Simulation summary

[r²SCAN] Ti5TaFe4 in P4/mmm, no. 123: avg. Bader vol. (Ti) = 9.8 Å^3, avg. Bader vol. (Ta) = 21.9 Å^3, avg. Bader vol. (Fe) = 16.4 Å^3